Simulation summary

We ran DLPNO-CCSD(T)/CBS//B3LYP-D4 plus ωB97M-V/SMD solvation on the aqueous cleavage of the Si-O bond of SiF3-OSiH3 (a cluster model of SiO2) by OH⁻ (3 further explicit waters, etchant at 1 mol/L, associative path) (remark: this method missed its lab check) and found that its G(reactant complex) − G(separated reactants) at 25 °C is 36.1 kJ mol⁻¹, its Gibbs free energy of the first intermediate (adduct) relative to the separated reactants at 25 °C is -70.8 kJ mol⁻¹, its Gibbs energy at 25 °C of the second transition state, where the silicon–oxygen bond forms, referenced to infinitely separated reactants is -42.8 kJ mol⁻¹, its ΔG(IM2) relative to isolated reactants (adduct, T = 25 °C) is -38.2 kJ mol⁻¹, its ΔG‡ of TS3 (step with 2 H transfers) with respect to the separated reactants at 25 °C is 7.3 kJ mol⁻¹ and its ΔG(INT3, adduct) vs. separated reactants at 25 °C is -16.8 kJ mol⁻¹.
When interstitial H near the interface of amorphous SiO2 on amorphous InGaZnO4 (6.0 Å into the amorphous SiO2 from interface 2, bonded to 1 O at charge +1, bonded to 1 Si at charge -1, Fermi level at the VBM of amorphous InGaZnO4, against H2 molecules) is calculated with r2SCAN meta-GGA (remark: one site in one model; its depth differs with its charge; not checked against measurements), the defect formation energy E_f for q = +1 is -2.96 eV and the defect formation energy E_f for q = -1 is 4.55 eV.
We ran transition-state theory on optB88-vdW//r²SCAN+rVV10 on Mo(CO)6 adsorbed on a full inhibitor layer of butanoic acid (bound by nPrCOOH → C4H7O* + O* + ½ H2; 3.9 per nm²), less one molecule per cell, on clean (110) surface of molybdenum (cell footprint 1.54 nm², gas pressure set to 10 Pa) (remark: not checked against measurements; it binds more strongly between the inhibitors; rates may be too high at low temperature; with estimated vibrations) and found that its log10 θ_mol,eq (fractional, non-reactive) at 250 °C is -8.4.
We ran HSE06 on r²SCAN+rVV10 geometries on monoclinic P21/c HfO2 (on a (001) polar-phase template at -2% epitaxial strain, each phase in its own minimum-energy orientation) (remark: not checked against measurements) and found that its computed E_gap is 5.8 eV.
When an In atom (bonded to 4 O at 2.03 to 2.12 Å; 3.5 Å from the defect's centre; 4.9 Å into the amorphous In3GaZn2O8 from the interface) at an O vacancy with added 2 H (charge +2; 2.0 Å into the amorphous In3GaZn2O8 from the interface) in a stack of amorphous In3GaZn2O8 capped with amorphous Al2O3 is calculated with r²SCAN ΔSCF on HSE06 geometries (remark: atoms' shifts narrowly missed their lab check; one small model of the interface; includes a wider rearrangement of the stack; the passivant doesn't stay bonded at the defect), the In 3d chemical shift from the average binding energy in the bulk-like region of the amorphous In3GaZn2O8 in the absence of the defect is 0.86 eV.
When wurtzite Ga0.75Sc0.25N alloyed with Gd at 4.17% of the cation sites (unstressed, one Ga34Sc12Gd2N48 SQS, +P to −P along the lowest unconstrained path located, 48 f.u. switched) is calculated with HSE06 on r²SCAN+rVV10 geometries (remark: not checked against measurements), the ΔE_sw (switching barrier) is 80.0 meV per formula unit.
When an In atom (bonded to 6 O; 3.39 Å from the defect) at an O vacancy (charge 0; the missing O was bonded to 1 In, 1 Ga and 1 Zn; nearest metals Zn at 1.7 Å, In at 1.8 Å, Ga at 2.4 Å, Zn at 2.9 Å and In at 3.2 Å) in a-In–Ga–Zn–O with cation ratio In:Ga:Zn = 2:1:2 is calculated with r2SCAN meta-GGA (remark: such values missed their lab check, which had only other elements; a learned potential made the glass), the ¹¹⁵In quadrupolar coupling constant C_Q is -191 MHz and the η_Q is 0.74.
We ran r²SCAN ΔSCF on a Hf atom (bonded to 1 H at 1.95 Å and 5 O at 2.04 to 2.17 Å; bonded to the added H; 3.0 Å into the orthorhombic Hf0.5Zr0.5O2 from the electrode's outer plane that the polarization points towards) at interstitial H (2.5 Å into the orthorhombic Hf0.5Zr0.5O2 from the electrode's outer plane that the polarization points towards) in a stack of orthorhombic Hf0.5Zr0.5O2 slab between the (111) surfaces of two TiN electrodes, with a further 5.6 O atoms per square nanometre (remark: atoms' shifts narrowly missed their lab check; one small model of the interface; the oxide has a head-to-head domain wall; a final state screened by an electron from the metal, up to 1 eV under the poorly screened one; the oxide's binding energies are probably too high) and found that its Fermi-referenced Hf 4f binding energy of the solid minus the vacuum-referenced value for HfF4 gas is -8.56 eV.
We ran PBE0-D3(BJ)//ωB97X-D3(BJ) on dissociative ionization of gas-phase CHFBr2 by electron impact to give CHFBr⁺ + Br + 2e⁻ and found that its E_th (thermochemical, 0 K) is 11.09 eV.
We ran ωB97M-V//ωB97X-D3(BJ) on SiBr3I⁻(g) → SiBr2I⁻(g) + Br(g) (remark: not checked against measurements) and found that its ΔE_diss(0 K) is 1.87 eV.
When Be on Ge's site in GeSi3 (P-4m2) (an ordered alloy) is calculated with DD-RSH-CAM, the nearest-neighbor Be-Si distance (charge state -1) is 2.19 Å and the off-centre displacement of the Be atom at charge -1 is 0.02 Å.
When the reaction O-H* + Hf(NMe2)4 → O-Hf(NMe2)3* + HNMe2 (first ligand exchange) on hydroxylated β-Ga2O3(010), with 5.8 terminal OH and 5.8 bridging OH per nm² (1.37 nm² cell) is calculated with r²SCAN+rVV10 (remark: other bonds change too), the ΔZPE of the activation barrier, relative to the path's initial state is -0.07 eV, the zero-point energy correction to the transition-state energy relative to the separated reactants is -0.03 eV and the zero-point vibrational energy (ZPVE) correction to the reaction energy between separated reactants and separated products is 0.02 eV.
When oxygen vacancy with 2 incorporated hydrogen atoms near the interface of amorphous HfO2 on amorphous InGaZn4O7 (0.2 Å deep in a-HfO2, measured from interface 1) is calculated with HSE06 hybrid DFT (remark: one site in one model; one charge is only metastable; the passivant doesn't stay bonded at the defect; the defect moves or rebonds away from this site; a nearby site is lower; a lower state of another sort isn't counted; includes a wider rearrangement of the stack; this method missed its lab check), the thermodynamic transition level ε(+4/+2) relative to the valence band maximum of amorphous InGaZn4O7 is 3.31 eV.
We ran r²SCAN+rVV10 on a full inhibitor layer of (dimethylamino)trimethylsilane (bound by SiMe3(NMe2) → SiC3H9* + C2H6N*, opening a bond of the surface) on a-Si3N4 with 4.3 F/nm² and 4.3 NH/nm² (1.16 nm² slab cell, inhibitor loading 0.9 molecules/nm²) (remark: another form might fill its gaps; one patch of a glass that a learned potential made; the slab has a lower form; this layer may not form) and found that its fractional coverage based on van der Waals radii is 0.42, its largest pinhole diameter is 6.5 Å and its mean molecular height above the surface, measured to the topmost atom is 4.2 Å.
We ran ωB97M-V//PBE0-D3(BJ) on the gas-phase reaction SiH2Br2 + H2O → SiHBr2(OH) + H2 (remark: not checked against measurements; the barrier from the reactants' complex may be much higher) and found that its apparent enthalpy barrier of the single step at 298 K, relative to infinitely separated reactants is 133.2 kJ mol⁻¹, its single-step activation free energy from separated reactants at 298 K and 1 bar is 176 kJ mol⁻¹, its single-step activation free energy from separated reactants at 500 K and 1 bar is 205 kJ mol⁻¹ and its single-step activation free energy from separated reactants at 700 K and 1 bar is 235 kJ mol⁻¹.
We ran HSE06 hybrid DFT on an O vacancy with 2 neighboring O replaced by 2 N, near the a-Al2O3/a-InGaZn4O7 interface (0.1 Å deep in a-Al2O3, measured from interface 1) (remark: one site in one model; shallow levels aren't counted; the defect moves or rebonds away from this site; includes a wider rearrangement of the stack) and found that its stable charge state at the VBM of amorphous InGaZn4O7 is 4 e and its q at E_F = E_CBM of amorphous InGaZn4O7 is 0.00 e.